First-principles data

Task: estimate the rev-vdW-DF2 result for the reaction Co(Me-amd)2* + H* → Co(Me-amd)* + HMe-amd* on Co/Si-terminated CoSi(100) precovered with 10.2 H per nm² (1.56 nm² cell, HMe-amd: N,N'-dimethylacetamidine, Me-amd: N,N'-dimethylacetamidinate) (remark: DFT didn't follow the whole path).
Answer: transition-state Co–N bond length for the bond being broken 2.90 Å, nitrogen-hydrogen distance in the activated complex (bond being formed) 1.34 Å, TS imaginary mode frequency with a frozen slab (absolute value) 1074 cm^-1, net charge on the adsorbate at the saddle point (Bader partitioning) -0.60 e and zero-point energy contribution to the forward activation barrier -0.07 eV

Q: What does rev-vdW-DF2 give for the reaction Co(iPr-amd)2* + H* → Co(iPr-amd)* + HiPr-amd* on Si-terminated CoSi2(111) (HiPr-amd: N,N'-diisopropylacetamidine, iPr-amd: N,N'-diisopropylacetamidinate) (remark: the saddle is only one stage's, and another may be higher; DFT didn't follow the whole path)?
A: The transition-state Co–N bond length for the bond being broken is 2.03 Å, the nitrogen-hydrogen distance in the activated complex (bond being formed) is 1.38 Å, the TS imaginary mode frequency with a frozen slab (absolute value) is 1306 cm^-1, the net charge on the adsorbate at the saddle point (Bader partitioning) is -0.96 e and the zero-point energy contribution to the forward activation barrier is -0.03 eV.